First-principles data

Calculations on lithium tetrathioantimonate (Li3SbS4) (I-42m) with HSE06 yield a computed direct band gap of 3.37 eV.
Calculations on BeCN2 (I-4m2) with HSE06 yield a computed direct band gap of 5.61 eV and a theoretical density of 2.15 g/cc.
Calculations on dimolybdenum trioxide (Mo2O3) (Fddd) with r2SCAN+U yield a computed direct band gap of 3.35 eV.
With HSE06, we obtain for B2C (P4/mmm) a computed direct band gap of 2.72 eV.
With HSE06, we obtain for BaSr3S2F4 (Pm) a computed direct band gap of 4.60 eV and a theoretical density of 4.12 g/cc.
Calculations on TlLu(CO3)2 (C2/c) with PBE0 yield a computed direct band gap of 6.65 eV, a theoretical density of 6.22 g/cc and an energy relative to the most stable decomposition products of 16 meV per atom.
With r2SCAN, we obtain for FeO(OH) (Pca21) a computed direct band gap of 1.69 eV.
Calculations on TlCaIBr2 (Pnma) with HSE06 yield a computed direct band gap of 4.41 eV.
With HSE06, we obtain for BaAc2S4 (I-42d) a computed direct band gap of 3.37 eV.
Calculations on Li7N2F (P-3m1) with HSE06 yield a computed direct band gap of 3.22 eV.
Calculations on Li2AlBO4 (I-4) with r2SCAN+U yield a computed direct band gap of 7.15 eV.
With HSE06, we obtain for Ba2BiSbO6 (R-3) a computed direct band gap of 4.01 eV.